- a-Ga-Zn-O (cation ratio Ga:Zn = 2:1), O atom (bonded to 2 Ga and 1 Zn; 3.34 Å from the defect) at an O vacancy (charge 0; the missing O was bonded to 2 Ga and 1 Zn; nearest metals Zn at 1.5 Å, Ga at 1.6 Å, Ga at 1.8 Å, Ga at 3.1 Å and Ga at 3.3 Å): LAK on r²SCAN geometries (remark: such values missed their lab check; a learned potential made the glass) C_Q (e²qQ/h) of ¹⁷O 4.34 MHz
- a-In-Zn-O (cation ratio In:Zn = 5:1), O atom (bonded to 4 In; 3.96 Å from the defect) at two interstitial H from a split H2 (charge 0; as one H on metal and a hydroxyl; the metals nearest to either H are In at 1.8 Å, Zn at 2.3 Å, In at 2.6 Å, In at 2.8 Å and In at 3.2 Å): HSE06 on r²SCAN geometries (remark: such values missed their lab check; a learned potential made the glass) C_Q (e²qQ/h) of ¹⁷O 2.02 MHz